DFT results

[CCSD(T)//ωB97X-D3(BJ)] the gas-phase dissociative ionization e⁻ + tBuSH → (CH3)2CSH⁺ + CH3 + 2 e⁻, parent molecule: tert-butanethiol (remark: not checked against measurements): 0 K thermochemical limit for the reaction = 10.01 eV
[HSE06] beta-Si3N4, C interstitial, spin magnetic moments of 1 and 2 μB in charge states +1 and 0, respectively, metastable in charge state +1: configuration coordinate displacement ΔQ for the +1/0 transition = 8.62 amu^½ Å, ΔR_max between charge states +1 and 0 = 2.02 Å
[r²SCAN molecular dynamics] Si(100)-(2×1):F with one F per dimer Si atom, one impact of a neutral 5 eV H atom, incident along the normal, on a line that passes 1.31 Å from Si 2.5 Å below the top and 0.63 Å from Si 3.9 Å below the top, slab at 0 K, depths below the host's highest atom, negative above it (remark: one trajectory, not a mean): potential energy change at 86.8 fs = 0.65 eV
[PBEsol (partly with r²SCAN force constants) + T-matrix and Boltzmann transport] ZnInGaO4 (R3m), V on Zn's site, ordered model, charge +3, no free-carrier scattering, 1e20 defects/cm³, averaged over directions (remark: the same calculation in r2SCAN missed its lab check on dopants that give free carriers; the defect's scattering is probably a little low; the real, disordered material conducts heat much less well): κL (300 K, defect IFC perturbation only) = 16.8 W m-1 K-1
[r²SCAN+rVV10] amorphous SiO2 with 4.1 OH per nm², N atom (in a molecule with no bond to the surface; bonded to 2 C and Ta; accepting an H bond from O) of intact adsorbed Ta(NMe2)5, coverage 0.69 per nm² (remark: one small patch, and a learned potential made the glass; the surface is metastable, as it has a lower form; at best metastable, as a reacted form is lower): N-C bond distance = 1.47 Å, N-Ta bond distance = 2.06 Å, H···A hydrogen-bond length (accepted from O) = 1.68 Å, vertical position with respect to the top non-H surface atom prior to adsorption = 1.8 Å
[harmonic transition-state theory on rev-vdW-DF2] the reaction Ti(NH2)Br4* → Ti(NH)Br4* + H* on N/Ti-terminated TiN(100) (remark: this method missed its lab check on barriers): decadic logarithm of the forward rate coefficient in s⁻¹ at 200 °C = 0.8, decadic logarithm of the forward rate coefficient in s⁻¹ at 300 °C = 2.9, decadic logarithm of the forward rate coefficient in s⁻¹ at 400 °C = 4.4, log10 of the reverse rate coefficient in s⁻¹ per surface site at 300 °C, for unit coverages of the reacting species = 8.4
[HSE06] 2H-WSe2 (P6_3/mmc, No. 194), substitutional H on the Se site (remark: this method missed its lab check on levels): ZPL for capture of a valence-band hole (initial charge state -1) = 1.04 eV, Franck–Condon relaxation energy on hole trapping by the -1 charge state = 0.09 eV, average phonon energy ⟨ħω⟩ for hole trapping at a defect of charge -1 = 19 meV, Huang–Rhys factor (lower bound) for hole capture in the -1 charge state = 5.0, classical hole capture barrier (q = -1) = 2.40 eV, peak emission energy Eem for hole capture at charge -1 (if radiative) = 0.94 eV
[ωB97M-V/SMD//B3LYP-D4 with no outer waters] [HfF(OH)(H2O)5]2+ (solvent: water), distorted pentagonal bipyramidal, singlet: E_HOMO = -11.702 eV, lowest virtual orbital energy εL (possibly a diffuse state) = 0.352 eV, gas-to-solution transfer energy (continuum solvent model) = -1024.4 kJ mol⁻¹, dipole moment about the center of mass = 16.42 D